Simulation summary

DFT-r2SCAN predicts that Li3NbO4 (space group Cmcm) (remark: without LO-TO splitting) has an ω_max(Γ) of 834 cm⁻¹.